DFT results

Calculations on elpasolite VKRb₂F₆ with LAK yield a density of states within about 0.2 eV of the Fermi level of 0.757 states/eV per atom, a spin polarisation near the Fermi level of 100 % and a largest spin moment on one atom of 1.869 μB.
Calculations on In₄SiGe₃O₁₄ (R-3m) (uniaxial [1-100] strain of -3%, laterally clamped) with GGA-PBE yield a mean distance to the nearest neighbour of 1.914 Å, a shortest distance from Ge to its first shell of neighbours of 1.872 Å and a longest distance from Ge to its first shell of neighbours of 1.920 Å.
With PET-OMat-S (machine-learned potential), we obtain for PbMo₆Se₄S₄ (P-1) (-0.5% isotropic strain within the (001) plane) a volume of 20.5 Å³ per atom.
Calculations on NbCu₃Se₃S (R3m) with PET-OMat-S (machine-learned potential) yield a volume of 22.5 Å³ per atom.
Calculations on W2Mo5 (C2/m) (at 7.5 GPa) with r²SCAN yield a lattice constant a of 9.418 Å, a lattice constant b of 4.425 Å, a lattice constant c of 5.195 Å, a density of 13.06 g/cm³, a mean distance to the nearest neighbour of 2.709 Å and a shortest distance from W to its first shell of neighbours of 2.710 Å.
Calculations on AlTiB₄ (Pmmm) with GGA-PBE yield a density of 3.856 g/cm³, a mean distance to the nearest neighbour of 1.949 Å, a lattice constant a of 3.024 Å, a lattice constant b of 3.224 Å, a lattice constant c of 5.215 Å and a mean distance from the Ti site to its 12 nearest neighbours of 2.375 Å.
Calculations on Al₈Rh₂PtRu (C2/m) with PET-OMat-S (machine-learned potential) yield a formation energy of -0.65 eV per atom.
Calculations on PbGe₇ (Pmm2) with GGA-PBEsol yield an elastic Debye temperature of 277.4 K.
Calculations on Nb₃TaC₂N₂ (R-3m) (-1.6% isotropic strain within the (0001) plane) with GGA-PBE yield a lattice constant a of 3.099 Å, a lattice constant c of 31.27 Å, a density of 9.805 g/cm³, a mean distance to the nearest neighbour of 2.205 Å, a shortest distance from N to its first shell of neighbours of 2.200 Å and a longest distance from N to its first shell of neighbours of 2.232 Å.
With HSE, we obtain for Na₃PO₄ (I-42m) a calculated band gap of 5.49 eV.
Experiment gives Fe3Pt (Cu3Au type, Pm-3m) at ambient pressure an ordered moment of 2.7 μB (for Fe, 4.2 K, atomically ordered). With r²SCAN, we obtain for L12 Fe3Pt (Pm-3m) (at 12 GPa) a density of states within about 0.2 eV of the Fermi level of 0.946 states/eV per atom, a spin polarisation near the Fermi level of -69.88 % and a largest spin moment on one atom of 2.960 μB.
Calculations on GaInO₂ (R3m) with PBE+D3(BJ) yield a calculated smallest direct gap of 0.278 eV.